Calculated properties

SiGe (F-43m) with In on 1.56% of the Si sites (3.7×10²⁰ cm⁻³), ordered alloy, periodic array of neutral dopants, at the undoped r2SCAN lattice, site symmetry -43m
functional: r²SCAN
remark: not checked against measurements
average bond length around In: 2.548 Å
displacement Δr of In relative to the host lattice site: 0.00 Å
mean radius R1 of the replaced atom's first coordination shell in the dopant-free host: 2.402 Å

F-43m SiGe containing 7.3×10²⁰ cm⁻³ of In_Si defects (3.12% of Si sites), ordered alloy, neutral dopants in a periodic supercell, undoped r2SCAN lattice parameters, -43m site symmetry
functional: r²SCAN
remark: not checked against measurements
average bond length around In: 2.549 Å
displacement Δr of In relative to the host lattice site: 0.00 Å
mean radius R1 of the replaced atom's first coordination shell in the dopant-free host: 2.402 Å